DFT results

We ran HISS on a (010)-oriented LiSnBr3 surface in P21/m, No. 11 (8.6-Å-thick slab) and found that its ionization energy is 7.04 eV.
When a sheet of ZrTi2Sn2Se10 is calculated with r2SCAN+rVV10, the ionization energy is 5.93 eV.
We ran HSE06+D3 on a two-dimensional (2D) nanosheet of HfTiS2Se2 in C2/m, No. 12 (thickness of 2 layers) and found that its ionization energy is 6.03 eV.
When a thin (010)-oriented layer of SrYAuSe3 (slab thickness of about 8 Å, indexed in the ordered cell, Se atoms nearest the surface replaced with S) is calculated with HISS+SOC, the ionization energy is 6.35 eV.
When a (101)-oriented AcZnAsO surface in P4/nmm, No. 129 (7.6-Å-thick slab) is calculated with TASK, the ionization energy is 4.14 eV.
When a (100)-oriented K2SnBr4 surface in C2/m, No. 12 (12.4-Å-thick slab) is calculated with mBEEF, the ionization energy is 6.73 eV.
We ran DFT (PBEsol) on a (100)-oriented NaBGeO4 surface in I-4, No. 82 (4.8-Å-thick slab) and found that its ionization energy is 5.76 eV.
We ran hybrid DFT (HSE06) on a (001)-oriented ZrSnO4 surface in C2/c, No. 15 (3.8-Å-thick slab) and found that its ionization energy is 7.72 eV.
When a (010)-oriented CdZn2S3 surface in Cc, No. 9 (5.9-Å-thick slab) is calculated with DFT (r2SCAN), the ionization energy is 6.04 eV.
When a (11-20)-oriented In2Al2NP3 surface in P3m1, No. 156 (3.8-Å-thick slab) is calculated with DFT (PBEsol), the ionization energy is 5.63 eV.
We ran hybrid DFT (HSE06) on a (100)-oriented La2OSe2 surface in Cmc21, No. 36 (6.2-Å-thick slab) and found that its ionization energy is 4.76 eV.
We ran HISS on a (100)-oriented NaNpCO5 surface in Pmn21, No. 31 (4.9-Å-thick slab) and found that its ionization energy is 6.66 eV.